Calculations on ZnBe2S3 (#43) with r²SCAN+SOC yield a valence spin splitting of 0.00 meV and a conduction spin splitting of 0.00 meV.